Compound	Symmetry	Theory	Lowest optical phonon frequency at Γ (imaginary shown as negative) [cm⁻¹]
LiPO3	R3m, #160	PBE+D3	-67.48